With EAM (force field), we obtain for Co6PdPt3Ni6 [Fmm2] a vt (polycrystal) of 2.221 km/s and a θD from the mean sound velocity of 327.3 K.
Calculations on BeZnTe2 [Pmc21, no. 26] with PET-MAD-S 1.6 (machine-learned potential) yield a G_VRH of 30.45 GPa, a Young's modulus E in the Hill approximation of 76.02 GPa, a νH of 0.248, a longitudinal sound speed in the polycrystalline material of 4.122 km/s, a vt (polycrystal) of 2.385 km/s and a θD from the mean sound velocity of 267.6 K.
Calculations on Zn substituting for Cu in Pd7Cu [Fm-3m] (1 in 4) with optB86b-vdW (remark: doubtful) yield a DOS near EF (about ±0.4 eV) of 1.305 states/eV per atom.
With PBEsol, we obtain for the (100) surface of IrPTe [Pmn21] (9.6 Å film) a calculated band gap of 0.0 eV.
Calculations on CeOsSi3 [I4mm, no. 107] with mBEEF (remark: doubtful: the result may have an error that comes from the set-up or the analysis) yield a DOS near EF (about ±0.4 eV) of 1.067 states/eV per atom.
Calculations on SmNi2Si2 [I4/mmm, no. 139] with PBEsol+DMFT (remark: 4f levels left out) yield a calculated band gap of 0.0 eV.
Calculations on GdSbO4 [P2/c, no. 13] with SevenNet-0 (machine-learned potential) yield an incompressibility of 109 GPa.
Calculations on Ba3RuFe2O9 [P-3m1] with HSE06 yield a DOS near EF (about ±0.4 eV) of 0.086 states/eV per atom, a near-EF spin polarization of 99.26 % and a max. atomic spin moment ms of 3.945 μ_B.
Calculations on Mg3HfTi2N6 (010) [C2/m, no. 12] (t_film = 4.6 Å) with r2SCAN yield a calculated band gap of 0.3 eV.
With r²SCAN+SOC, we obtain for the (100) surface of AgInBi [Immm] (6.2 Å film) (remark: doubtful: it includes the strain energy of another functional's geometry) a surface formation energy of 0.6 J m⁻².
Calculations on TiAgIn [P63/mmc, no. 194] with PBEsol yield an elastic constant C33 of 185.1 GPa, an elastic constant C44 of 41.37 GPa, a νH of 0.307, a longitudinal sound speed in the polycrystalline material of 4.645 km/s, a vt (polycrystal) of 2.449 km/s and a θD from the mean sound velocity of 310.4 K.
Calculations on a neutral F interstitial in Sc2In2GaN5 [Immm] (30-atom cell, from the pure elements) with HSE06 (remark: doubtful: it includes the strain energy of another functional's geometry) yield a defect formation energy of -0.4 eV.
Calculations on PtPd4Cu4 [I4/mmm, no. 139] with PET-OMat-S (machine-learned potential) yield an elastic constant C44 of 77.35 GPa, a νH of 0.359, a longitudinal sound speed in the polycrystalline material of 4.458 km/s, a vt (polycrystal) of 2.093 km/s and a θD from the mean sound velocity of 291.6 K.
With HLE17, we obtain for a neutral As vacancy (next to 1 Al and 3 Ga) in Ga2Al2As3Sb [P3m1] (32-atom cell) a calculated energy gap between occupied and unoccupied states of 0.000 eV.
With HSE06, we obtain for Y2Sc6Sb3As5 [Imm2, no. 44] a calculated band gap of 0.0 eV.
Calculations on neutral Zn on the Si site in Nb4ZnSi [P4/mcc, no. 124] (24-atom cell, μi = μi(pure element)) with r2SCAN yield a defect formation energy of 1.9 eV.
With SG4, we obtain for Ca5MgS6 [C2/m, no. 12] (remark: doubtful) an electron effective mass m* of 0.42 m₀.
With HSE06, we obtain for YCuSi (11-20) [P-6m2, no. 187] (t_film = 8.1 Å) a DOS near EF (about ±0.2 eV) of 0.426 states/eV per atom.
Calculations on BaSrZn2Sn2 [P-3m1] with r2SCAN yield an a-axis lattice constant of 4.653 Å and a unit cell dimension c of 9.567 Å.
Calculations on ordered SrMg0.5Zn0.5 (110) [P4/mmm, no. 123] (t_film = 13.7 Å) with HSE06 yield a work function of 2.7 eV.
With HSE06, we obtain for the (100) surface of IrF4 [Fdd2] (7.0 Å film) a max. atomic spin moment ms of 1.536 μ_B.
When bulk HgSe (F-43m) is measured, the band gap is 0.0 eV (zero-gap material). Calculations on a sheet of HgSe [Pnma, no. 62] (thickness 1 layer) with HLE16 yield a calculated band gap of 1.8 eV.
With HSE06, we obtain for a (110) film of Zr3Ti2Zn (thickness of about 9 Å, with substitution of the outermost Ti by Hf) a DOS near EF (about ±0.2 eV) of 0.651 states/eV per atom, a near-EF spin polarization of -10.77 % and a max. atomic spin moment ms of 0.546 μ_B.
Calculations on a neutral Cl monovacancy (site 2 of 2) in Na2AgPbCl6 [R3, no. 146] (cell size N_atoms = 30) with HSE06 yield a DOS near EF (about ±0.4 eV) of 0.194 states/eV per atom.
With LDA, we obtain for Si-site Fe in high-pressure clinoenstatite (MgSiO3) [C2/c, no. 15] (12.5% Fe substitution) a total spin magnetic moment of the cell of 4 μ_B and a max. atomic spin moment ms of 2.955 μ_B.
Calculations on a (11-20) film of Ta3TiC4 (~8 Å thick ({110} of the parent cubic lattice)) with HSE06 yield a work function of 3.9 eV.
Calculations on HfNi3Zn2 [P-3m1, no. 164] with PBEsol yield a frequency of the lowest Γ-point optical mode (negative values denote imaginary frequencies) of 46.87 cm-1.
Calculations on the (11-20) surface of TlGeSbBr6 [P312] (3.6 Å film) with HSE06 yield an E_vac − E_VBM of 6.9 eV.
With HSE06, we obtain for Rh3Al4 [R-3m] a calculated band gap of 0.0 eV.
Calculations on Ta4IrCo (101) [P4/mcc, no. 124] (t_film = 3.9 Å) with PBEsol yield a surface formation energy of 2.9 J m⁻².
Calculations on MgCd2STe2 (11-20) [P3m1, no. 156] (t_film = 11.0 Å) with HSE06 yield an electron affinity (EA) of 3.7 eV.
With r2SCAN, we obtain for a neutral Ba vacancy in BaSiF6 [Fm-3m] (32-atom cell) a total spin magnetic moment of the cell of 2 μ_B and a max. atomic spin moment ms of 0.196 μ_B.